{"formula": "ErPt2Ga", "sg": "P63/mmc", "xc": "r²SCAN", "ρ_calc [g cm⁻³]": 14.28, "E_hull (compound itself excluded from the hull) [meV per atom]": 7, "electronic DOS g(EF) [per eV per atom]": 0.49}
{"formula": "Li6Nb2O7", "sg": "P-1", "xc": "r²SCAN", "ρ_calc [g cm⁻³]": 3.83, "E_hull (compound itself excluded from the hull) [meV per atom]": 66, "cohesive energy of the solid [eV/atom]": 5.25}
{"formula": "Cd3Zn2TeSe4", "sg": "Imm2", "xc": "r2SCAN+rVV10", "ρ_calc [g cm⁻³]": 5.64, "E_hull (compound itself excluded from the hull) [meV per atom]": 29, "cohesive energy of the solid [eV/atom]": 2.76}
{"formula": "Pb17BiTi6O36", "sg": "Pm", "xc": "r2SCAN+rVV10", "ρ_calc [g cm⁻³]": 8.32, "E_hull (compound itself excluded from the hull) [meV per atom]": 119, "cohesive energy of the solid [eV/atom]": 4.89}
{"formula": "aluminium monotelluride", "sg": "C2/m", "xc": "r2SCAN+rVV10", "ρ_calc [g cm⁻³]": 3.80, "cohesive energy of the solid [eV/atom]": 3.49}
{"formula": "Ti7O6N3", "sg": "P-31m", "xc": "r²SCAN", "ρ_calc [g cm⁻³]": 4.82, "E_hull (compound itself excluded from the hull) [meV per atom]": 13, "cohesive energy of the solid [eV/atom]": 6.71, "electronic DOS g(EF) [per eV per atom]": 0.42}
{"formula": "MnSe2O7", "sg": "C2/c", "xc": "r2SCAN+U+rVV10", "ρ_calc [g cm⁻³]": 3.59, "E_hull (compound itself excluded from the hull) [meV per atom]": 113}
{"formula": "SnGe2O4", "sg": "P42/mbc", "xc": "r²SCAN", "ρ_calc [g cm⁻³]": 5.16, "E_hull (compound itself excluded from the hull) [meV per atom]": 142, "cohesive energy of the solid [eV/atom]": 4.64}
{"formula": "W3Se2S4", "sg": "Cm", "xc": "vdW-DF3-opt2", "ρ_calc [g cm⁻³]": 8.25, "E_hull (compound itself excluded from the hull) [meV per atom]": 3}
{"formula": "GaSi3C3N", "sg": "Pmm2", "xc": "r²SCAN", "ρ_calc [g cm⁻³]": 4.03, "E_hull (compound itself excluded from the hull) [meV per atom]": 64, "cohesive energy of the solid [eV/atom]": 5.94}
{"formula": "KAcO", "sg": "P4/nmm", "xc": "r²SCAN", "ρ_calc [g cm⁻³]": 3.55, "cohesive energy of the solid [eV/atom]": 4.37}
{"formula": "orthorhombic lanthanum yttriate", "xc": "r2SCAN+rVV10", "ρ_calc [g cm⁻³]": 6.05, "E_hull (compound itself excluded from the hull) [meV per atom]": 12, "cohesive energy of the solid [eV/atom]": 7.24}